DFT results

DFT (r2SCAN) gives HgCd4O5 (C2/m) an electron occupation of the 5d subshell per mercury atom of 9.9, a centre of gravity of the occupied Hg 5d states with respect to the Fermi energy of -5.34 eV, an electron occupation of the 4d subshell per cadmium atom of 9.9, a centre of gravity of the occupied Cd 4d states with respect to the Fermi energy of -6.88 eV, an electron occupation of the 2p subshell per oxygen atom of 5.3 and a centre of gravity of the occupied O 2p states with respect to the Fermi energy of -2.28 eV. DFT (r2SCAN) predicts that NbPt$_3$Rh (Cmcm, orthorhombic) has an EFG tensor eigenvalue V$_{zz}$ for Nb of -2.11 ×10²¹ V/m², an asymmetry parameter of the electric field gradient at Nb of 0.42, a modulus of the niobium nuclear quadrupole coupling e²Qq/h of 16.3 MHz, a position of the highest-frequency peak in the niobium NQR spectrum of 2.68 MHz, an EFG tensor eigenvalue V$_{zz}$ for Rh of -7.43 ×10²¹ V/m² and an asymmetry parameter of the electric field gradient at Rh of 0.16. DFT (r2SCAN) predicts that Au$_4$GaMg$_5$ (P4/mmm, tetragonal) has a free-carrier plasma energy without interband screening of 8.12 eV, a minimum principal-axis bare plasma energy ħω_p,min of 7.48 eV, an energy of the lowest-lying plasmon of 8.76 eV, a plasmonic quality factor −ε$_1$/ε$_2$ at 633 nm of 2.6, a total solar absorptance of an opaque surface of 13 % and a luminous transmittance of a 10 nm thick film of 25 %. DFT (r2SCAN) gives Ca$_2$Ge$_2$Ni$_2$Rh (Pmma, orthorhombic) an electron occupation of the 4p subshell per germanium atom of 3.5 and a centre of gravity of the occupied Ge 4p states with respect to the Fermi energy of -3.14 eV.